Crystal & Space group & Theory & Peak figure of merit with holes at 600 K for the lattice scaled from 300 K \\
\hline
Ga$_{4}$GeSb$_{2}$Se & I-42m & derived from AMSET without the carriers' screening of phonons (r2SCAN's bands fitted to HSE06's, with spin-orbit coupling), and from the phonons' Boltzmann equation (r2SCAN) & 0.378 \\
copper magnesium indium telluride (CuMgInTe$_{3}$) & Cm & derived from AMSET without the carriers' screening of phonons (r2SCAN's bands fitted to HSE06's, with spin-orbit coupling), and from the phonons' Boltzmann equation (r2SCAN) & 0.284 \\
copper indium gallium sulfide (Cu$_{2}$InGaS$_{4}$) & I-42m & derived from AMSET without the carriers' screening of phonons (r2SCAN's bands fitted to HSE06's, with spin-orbit coupling), and from the phonons' Boltzmann equation (r2SCAN) & 0.322 \\